Calculated properties

Calculations on K3Ca2SbO6 in C2/m with HSE06 yield a calculated direct gap E_g^dir of 4.80 eV.
With HSE06, we obtain for CsUF6 in R-3 a calculated direct gap E_g^dir of 4.33 eV and a calculated band gap in the presence of spin-orbit coupling of 4.02 eV.
Calculations on NdGaTe2 in P21/m with HSE06 (remark: 4f levels left out) yield a calculated direct gap E_g^dir of 1.38 eV and a calculated band gap in the presence of spin-orbit coupling of 1.23 eV.
Calculations on Mg3Ga2S6 in R3 with HSE06 yield a calculated direct gap E_g^dir of 3.21 eV.
With HSE06, we obtain for BaPr2PdO5 in P4/mbm (remark: 4f levels left out) a calculated direct gap E_g^dir of 4.18 eV.
Calculations on Ba4BiInO8 in Cmmm with HSE06 yield a calculated direct gap E_g^dir of 2.88 eV.
With HSE06, we obtain for Bi12NiIn3O28 in P1 a calculated direct gap E_g^dir of 1.78 eV.
With HSE06, we obtain for Zr7GeV16O56 in R-3 a calculated direct gap E_g^dir of 4.05 eV and a calculated band gap in the presence of spin-orbit coupling of 4.03 eV.
With HSE06, we obtain for Mg3ZnSe4 in P-43m a calculated direct gap E_g^dir of 3.26 eV and a calculated band gap in the presence of spin-orbit coupling of 3.12 eV.
Calculations on AgCd2InS4 in Cm with HSE06 yield a calculated direct gap E_g^dir of 1.23 eV.
With HSE06, we obtain for CuInTeS in Cc a calculated direct gap E_g^dir of 1.05 eV.
Calculations on LiTaSiO5 in P2_1/c with HSE06 yield a calculated direct gap E_g^dir of 5.53 eV.